Task: estimate the r²SCAN result for the YCuSi (10-10) surface [P63/mmc] (half a plane of Y termination above CuSi).
Answer: WF 2.29 eV

Q: What does r2SCAN with HSE06 band edges give for F vacancy in Sr3B6O11F2 [P21] (site 2a at 0.34 0.44 0.9) (remark: further charges may be stable)?
A: The ZPL for capture of a valence-band hole (initial charge state 0) is 5.10 eV, the Franck–Condon shift for hole capture at charge 0 is 1.09 eV, the average vibrational quantum for hole capture by a center of charge 0 is 53 meV, the lower limit of the Huang-Rhys parameter for hole capture at q = 0 is 20.6, the classical energy barrier for hole capture by multiphonon emission at charge 0 is 3.67 eV and the peak photon energy emitted if hole capture by the 0 charge state is radiative is 4.01 eV.